Computed values

GeTa2O6 in Cc, F on O's site, site 4a at 0.42 0.42 0.08 by r²SCAN with HSE06 band edges (remark: further charges may be stable) => zero phonon line (hole capture at charge 0) 2.85 eV, relaxation energy (hole capture at charge 0) 0.63 eV, mean phonon energy (hole capture at charge 0) 87 meV, lower bound on the Huang Rhys factor (hole capture at charge 0) 7.3, classical barrier to nonradiative capture (hole capture at charge 0) 1.93 eV, emission peak if radiative (hole capture at charge 0) 2.21 eV
YAG (yttrium aluminum garnet) in Ia-3d, #230, Mg atom occupying an Y lattice site (MgY) by r²SCAN with HSE06 band edges (remark: further charges may be stable) => zero phonon line (electron capture at charge 0) 4.63 eV, relaxation energy (electron capture at charge 0) 1.36 eV, mean phonon energy (electron capture at charge 0) 65 meV, lower bound on the Huang Rhys factor (electron capture at charge 0) 21.0, classical barrier to nonradiative capture (electron capture at charge 0) 1.95 eV, emission peak if radiative (electron capture at charge 0) 3.26 eV
AgCuCdSiTe4 in I-4, #82, P atom occupying a Si lattice site (PSi) by r²SCAN+rVV10 with HSE06 band edges => zero phonon line (electron capture at charge +1) 0.58 eV, relaxation energy (electron capture at charge +1) 0.14 eV, mean phonon energy (electron capture at charge +1) 17 meV, lower bound on the Huang Rhys factor (electron capture at charge +1) 8.7, classical barrier to nonradiative capture (electron capture at charge +1) 0.33 eV, emission peak if radiative (electron capture at charge +1) 0.44 eV
Mg2OSe in Pmmn, #59, N atom occupying an O lattice site (NO) by r²SCAN with HSE06 band edges => zero phonon line (electron capture at charge 0) 2.49 eV, relaxation energy (electron capture at charge 0) 0.74 eV, mean phonon energy (electron capture at charge 0) 50 meV, lower bound on the Huang Rhys factor (electron capture at charge 0) 14.8, classical barrier to nonradiative capture (electron capture at charge 0) 1.03 eV, emission peak if radiative (electron capture at charge 0) 1.75 eV